Crystal  Space group  Method  Compression modulus [GPa]
Nb5C4N  I4/m  r2SCAN meta-GGA  306
ZrWO4  R-3m  r²SCAN+U  279